First-principles data

Q: What does HSE06 give for SrLuCuS3 (Cmcm)?
A: The theoretical band gap is 2.32 eV.